LDA (VWN) predicts that CoCrRhSe4 (cobalt chromium rhodium selenide) [Cm, no. 8] (up-up-down spin configuration) has a net magnetic moment of 0.11 μB/atom.
DSH predicts that Li2HgGeS2Se2 [Fmm2, no. 42] has a calculated smallest direct gap of 2.670 eV.
PET-OMat-S (machine-learned potential) gives HgSiSe [P21/m, no. 11] (remark: doubtful: it relaxed to a cell whose proportions differ from the given one's by over 8%) a lowest optical phonon at the zone centre (negative if imaginary) of 21.44 cm⁻¹.
LAK gives LiAlSiGeO6 [P2, no. 3] ((010) plane strained biaxially by +1%, remaining dimensions unchanged) a calculated band gap of 4.74 eV.
rVV10 gives GeBi2Sb2Te7 [P-3m1] a lowest optical phonon at the zone centre (negative if imaginary) of -25.13 cm⁻¹.
rVV10 predicts that C6H14Cl4CoP2 [P21/c, no. 14] has a largest spin moment on one atom of 2.417 μB.
GAM predicts that the Ta-W compound Ta4W [I4/m, no. 87] has a density of states within about 0.2 eV of the Fermi level of 1.004 states/eV per atom.
PBEsol gives Sr3Cu2Zn2Sb4 (strontium copper zinc antimonide) [P-3m1, no. 164] a lowest optical phonon at the zone centre (negative if imaginary) of 22.19 cm⁻¹.
HSE06 predicts that W2Mo2SeTe7 [P3m1, no. 156] (uniaxial strain ε = +1% along [1-100]) has a calculated smallest direct gap of 0.782 eV and a hole mass (harmonic mean over directions) of 1.260 m_e.
PBEsol gives Zr2SiC [P63/mmc, no. 194] (+1% isotropic strain within the (0001) plane) a volume of 16.0 Å³/atom.
PBEsol+DMFT gives CoPtSi (cobalt platinum silicide) [P4/nmm, no. 129] a largest lasting moment of a d shell in the paramagnet of 0.239 μB, a largest instantaneous moment of a d shell of 1.360 μB and a mass enhancement of the quasiparticles of 1.389.
PBEsol gives Cs2ZnGeSe4 [P4/nbm] a mean electron effective mass of 0.54 m_e.
HSE06 predicts that Hf3Pd2In3 [P-62m] has a formation energy of -0.56 eV/atom.
PBEsol+SOC gives the Pu-Ga compound PuGa2 [P6/mmm, no. 191] ((11-20) plane strained biaxially by +2.25%, remaining dimensions unchanged) a net magnetic moment of 1.67 μB/atom.
PBEsol+DMFT predicts that dicobalt boride [I4/mcm, no. 140] (+1.2% isotropic strain within the (001) plane) has a largest lasting moment of a d shell in the paramagnet of 0.442 μB, a largest instantaneous moment of a d shell of 1.489 μB and a mass enhancement of the quasiparticles of 1.761.
HSE12s gives Pd3IrGe4 [C2/m] a density of states within about 0.2 eV of the Fermi level of 0.262 states/eV per atom.